rhombohedral scandium copper silver oxide (Sc4Cu3AgO8) in No. 166 by r2SCAN meta-GGA -> electron effective mass 0.67 m_0
Ba3SrBi2S in Immm by GGA-PBEsol -> electron effective mass 0.08 m_0
Cs2CaMgBi2 in P-4m2 by HSE06 hybrid DFT -> electron effective mass 0.13 m_0
hexagonal KPbBi intermetallic in No. 186 by r2SCAN meta-GGA -> electron effective mass 0.23 m_0